Formula & Symmetry & System & Theory & Remark & Result \\
\hline
scandium-doped AlN, hexagonal BN-like polymorph with planarity enforced, 41.7% cation-site doping & - & ε$_{xx}$ = ε$_{yy}$ = -3% referred to the wurtzite phase's (0001) plane, one SQS realization, Al$_{28}$Sc$_{20}$N$_{48}$ & r²SCAN+rVV10 & - & mean q$_{B}$(Al) 2.51 e; mean q$_{B}$(Sc) 1.84 e; mean q$_{B}$(N) -2.23 e \\
initially bare NiO(100) with 2.9 O per nm² removed and 2 Cl put in place of each & - & reaction O(surface) + Cl2(g) → 2 Cl(surface) + 1/2 O2(g), cell area 1.38 nm² & RPBE//r²SCAN+rVV10 & not checked against measurements; a rebuilt layer, which a real surface needn't reach & avg. reaction energy, zero to current coverage -0.61 eV \\
orthorhombic NiTaAs & Pnma & r2SCAN-relaxed structure, b < a < c & LAK + Boltzmann transport with a constant mean free path & the same calculation in r2SCAN missed its lab check & apparent Hall density at T = 295 K based on the magnitude of the average R$_{H}$ 0.250 ×10²² cm⁻³; Hall mobility at 295 K normalized to a 1 nm mean free path 5.09 cm2/V·s \\
the reaction Ti(NH2)(Cp)* → TiCp(NH)* + H* on N/Ti-terminated TiN(100) & - & - & RPBE//rev-vdW-DF2 & - & activation energy from the adsorbed reactant 1.08 eV \\
wurtzite-type GaN with calcium substituted on 16.7% and niobium on 8.33% of the cation sites & - & σ = 0, monodomain, single SQS configuration, Ga$_{36}$Ca$_{8}$Nb$_{4}$N$_{48}$ & GGA-PBEsol & not checked against measurements & 33 component of the piezoelectric stress tensor e 1.07 C m⁻²; 31 component of the piezoelectric stress tensor e -0.42 C m⁻²; 15 component of the piezoelectric stress tensor e -0.30 C m⁻²; e$_{31}$,eff of a substrate-clamped thin film -0.88 C m⁻² \\
bare NiAl(110) surface & - & surface Ni atom (bonded to H, 6 Al and 4 Ni, and to Si of the adsorbate; level with the adsorbate-free surface's top heavy atom; one of 2 alike) beside intact adsorbed Si2H6, surface concentration Γ = 1.08 nm⁻² & PBEsol ΔSCF on r²SCAN+rVV10 geometries & its lab check passed, but had no case like this; partly dissociated, with a bond stretched by over 18% & Ni 2p3/2 XPS peak position on a Fermi-referenced binding-energy scale calibrated with one measured line 853.20 eV; Ni 2p3/2 relative binding energy (substrate line set to zero) 0.33 eV \\
a-SiO$_{2}$ slab with 4.1 surface OH per nm² & - & reaction MoOF4 → MoOF3* + F* at a full inhibitor layer of acetic acid (bound by AcOH + OH* → C2H3O2* + H2O; 3.4 per nm²), 1.45 nm² supercell, gas pressure 10 Pa & transition-state theory on ωB97M-V//r²SCAN+rVV10 & not checked against measurements; one patch of a glass that a learned potential made; the slab has a lower form; with estimated vibrations & log k (base 10, k in s⁻¹) for the surface reaction from the adsorbed state at 400 °C 0.7 \\
gas-phase dissociative ionization e⁻ + SiF2(OtBu) → SiF(OtBu)⁺ + F + 2 e⁻ & - & - & ωB97M-V//ωB97X-D3(BJ) & not checked against measurements & thermochemical onset at 0 K 13.45 eV \\
one Mo atom adsorbed on free-standing monolayer h-BN perforated by a six-atom (one-ring) hole & - & - & r²SCAN+rVV10 & this method missed its lab check & binding energy at the most stable site, relative to the free atom (positive = bound) 5.65 eV; adsorption energy at the most stable site relative to bulk Mo, negative if more stable than the bulk 0.34 eV; most favorable site energy, adatom on the perfect sheet as reference -5.40 eV \\
SiGe (F-43m) with Tl on 3.12% of the Ge sites (7.3×10²⁰ cm⁻³) & - & ordered alloy, periodic array of neutral dopants, at the undoped r2SCAN lattice, no spin-orbit coupling & HSE06 on r²SCAN geometries & not checked against measurements & Fermi level penetration into the valence band (rigid bands of the pure host, same hole density) 0.291 eV; rigid-band density of states at the Fermi level of the undoped host at the same hole concentration 4e+21 per eV per cm³ \\
clean copper (111) versus OH-terminated amorphous SiO$_{2}$ (4.1 OH/nm²) & - & initial uptake of pentakis(dimethylamido)tantalum after the inhibitor butanethiol (100 Pa; a layer with a one-molecule gap in each cell wherever it stays), p$_{precursor}$ = 10 Pa & transition-state theory on rev-vdW-DF2//r²SCAN+rVV10 (no better than guessing on published processes) & this method missed its lab check on sticking probabilities; first steps on ideal surfaces, not a film's selectivity; one patch of a glass that a learned potential made; the limits are for a further step that takes 1 s or no time; the slab has a lower form; this approach missed its lab check on selectivity; uptake on Cu(111) is rough & minimum log10 ratio of the uptake rate on Cu(111) to that on SiO$_{2}$ at 150 °C -39.6; minimum log10 ratio of the uptake rate on Cu(111) to that on SiO$_{2}$ at 250 °C -33.1; upper estimate of log10 of the uptake rate on Cu(111) relative to SiO$_{2}$ at 150 °C -31.2; upper estimate of log10 of the uptake rate on Cu(111) relative to SiO$_{2}$ at 250 °C -26.3 \\
vacuum-separated ZrO$_{2}$ (100) slab containing 8 cation planes and constructed from the tetragonal structure (space group P42/nmc) & - & 1 adsorbed HCl per face per 37 Å² surface unit cell, indices based on a 3.6 × 3.6 × 5.2 Å unit cell & r²SCAN+rVV10 & not checked against measurements; sensitive to the arrangement of H; the k-mesh can miss a band edge & electron affinity measured from the bulk E$_{C}$ to the mean of the two surface vacuum levels 3.60 eV \\